Computed values

HSE06-D3(BJ)//r2SCAN+rVV10 predicts that the reaction O-SiHCl2* + H2O → O-SiCl2(OH)* + H2 (co-reactant's ligand exchange; following O-H* + SiHCl3 → O-SiHCl2* + HCl; the grafted Si is bonded to one O of the surface) on α-cristobalite SiO₂(101) with a single-silanol density of 4.9 nm⁻² (1.63 nm² cell) has a calculated band gap of the thin slab before the reaction step (surface states included) of 7.79 eV, a top of the slab's occupied states referenced to vacuum before the step of -9.00 eV, a pre-reaction slab LUMO (vs. vacuum) of -1.21 eV, a calculated HOMO–LUMO gap of the thin slab at the TS (including surface states) of 6.50 eV, a calculated thin-slab band gap including surface states after the reaction and removal of any gaseous product of 7.52 eV and an energy of the slab's highest occupied state with respect to vacuum after reaction and desorption of any gaseous byproduct of -9.11 eV.